DFT results

SnVSe4 (tin vanadium selenide) (C2/m, no. 12) / r²SCAN+rVV10 / maximum spin moment within an atomic sphere 1.42 μ_B
V2O3F3 (P1, no. 1) / r²SCAN+U / maximum spin moment within an atomic sphere 0.77 μ_B
TlBa2Cu2AmO7 (Pmm2, no. 25) / r²SCAN+U / maximum spin moment within an atomic sphere 5.40 μ_B
Mn2CrSe4 (P-1) / r²SCAN / maximum spin moment within an atomic sphere 3.99 μ_B
CoMnTe6 (cobalt manganese telluride) (R-3, no. 148) / r²SCAN / maximum spin moment within an atomic sphere 4.12 μ_B
MnPt7Ge2Bi2 (I4/mmm) / r²SCAN / maximum spin moment within an atomic sphere 4.05 μ_B
CaMnC (calcium manganese carbide) (P4/nmm, no. 129) / r²SCAN+rVV10 / maximum spin moment within an atomic sphere 1.86 μ_B
Ni4PtSe8 (nickel platinum selenide) (C2/m, no. 12) / r²SCAN / maximum spin moment within an atomic sphere 0.26 μ_B
Rb3TlU2Te6 (rubidium thallium uranium telluride) (C2/m, no. 12) / r²SCAN+rVV10 / maximum spin moment within an atomic sphere 2.15 μ_B
intermetallic Sc2WFe3 (P6_3/mmc, no. 194) / r²SCAN / maximum spin moment within an atomic sphere 2.27 μ_B
Rb3Cu2FeCl9 (rubidium copper iron chloride) (C2/m, no. 12) / r²SCAN+U / maximum spin moment within an atomic sphere 3.99 μ_B
intermetallic La4MnSn8 (Pmm2, no. 25) / r²SCAN / maximum spin moment within an atomic sphere 3.81 μ_B
AlVMoO6 (P42nm) / r²SCAN+U / maximum spin moment within an atomic sphere 0.82 μ_B / avg. spin splitting (VBM − 1 eV to VBM) 0.035 eV / mean spin splitting ⟨ΔE_s⟩ of the empty bands (lowest 1 eV) 0.044 eV / energy of the lowest competing magnetic order relative to the lowest altermagnetic order 2.4 meV per magnetic atom
Li4PuO5 (lithium plutonium oxide) (I4/m, no. 87) / r²SCAN+U / maximum spin moment within an atomic sphere 2.00 μ_B
intermetallic HfCo6Ga6 (Immm, no. 71) / r²SCAN / maximum spin moment within an atomic sphere 1.69 μ_B / energy of the lowest competing magnetic order relative to the lowest altermagnetic order -101 meV per magnetic atom
AgCuF3 (C2/c) / r²SCAN+U / maximum spin moment within an atomic sphere 0.79 μ_B / energy of the lowest competing magnetic order relative to the lowest altermagnetic order -5.7 meV per magnetic atom
LiSr3RuO6 (lithium strontium ruthenium oxide) (R-3c, no. 167) / r²SCAN / maximum spin moment within an atomic sphere 1.57 μ_B / avg. spin splitting (VBM − 1 eV to VBM) 0.009 eV / mean spin splitting ⟨ΔE_s⟩ of the empty bands (lowest 1 eV) 0.006 eV / energy of the lowest competing magnetic order relative to the lowest altermagnetic order 8.1 meV per magnetic atom
Rb2NaCuCl6 (rubidium sodium copper chloride) (Fm-3m, no. 225) / r²SCAN+rVV10 / maximum spin moment within an atomic sphere 0.83 μ_B
intermetallic Zr2Mn3Sn (P6_3/mmc, no. 194) / r²SCAN / maximum spin moment within an atomic sphere 3.56 μ_B / energy of the lowest competing magnetic order relative to the lowest altermagnetic order -120 meV per magnetic atom
Zr2CoP (Amm2) / r²SCAN / maximum spin moment within an atomic sphere 1.31 μ_B
Fe4OF6 (P-1) / r²SCAN+U / maximum spin moment within an atomic sphere 3.49 μ_B
LiTlPdF6 (lithium thallium palladium fluoride) (P4_2nm, no. 102) / r²SCAN / maximum spin moment within an atomic sphere 1.42 μ_B / energy of the lowest competing magnetic order relative to the lowest altermagnetic order -6.2 meV per magnetic atom
CrTiNbO6 (chromium titanium niobium oxide) (P4_2nm, no. 102) / r²SCAN+U / maximum spin moment within an atomic sphere 2.41 μ_B / energy of the lowest competing magnetic order relative to the lowest altermagnetic order -1.3 meV per magnetic atom
cubic GdCu5 / r²SCAN / maximum spin moment within an atomic sphere 7.07 μ_B